[PBEsol ΔSCF on r2SCAN+rVV10 geometries] a-SiO2 functionalized with OH at 4.1 groups/nm², O atom (bonded to Mo) of intact adsorbed MoOCl4, coverage 0.69 per nm² (remark: its lab check passed, but had no case like this; one small patch, and a learned potential made the glass; the surface is metastable, as it has a lower form): core-level O 1s binding energy (from the vacuum level of the adsorbate-free surface, calibrated to one measured line) = 537.92 eV, core-level O 1s binding-energy shift (relative to the substrate's own line) = -0.24 eV